Calculated properties

Crystal & Space group & System & Method & Strongest IR peak position (50–230 cm⁻¹) [cm-1] & Band strength A of the most intense infrared absorption within 50–230 cm⁻¹ [km/mol per formula unit] & Total IR intensity per unit volume between 50 and 230 cm⁻¹ [km/mol per Å³] & Intensity of the strongest IR band in the 50–230 cm⁻¹ region relative to the total IR intensity at all frequencies [%] & ω$_{max}$(Γ) without LO-TO splitting [cm-1] \\
\hline
gallium phosphate & C222$_{1}$ & window: 50 230 & r2SCAN meta-GGA & 187 & 41 & 0.73 & 1 & 1181 \\